Computed values

Within HSE06, LiBiO3 (lithium bismuthate) [Pccn] is found to have a calculated bandgap energy of 1.7 eV. Measurements on LiBiO3 (Pccn) find an optical gap of 1.8 eV (diffuse reflectance).
BiLiBr4 [P2/c] was studied in HSE06, where its calculated bandgap energy equals 3.5 eV.
Within HSE06, Bi2Th [Pnma] is found to have a calculated bandgap energy of 0.0 eV.
Within HSE06, orthorhombic NiGe [Pnma] is found to have a calculated bandgap energy of 0.0 eV.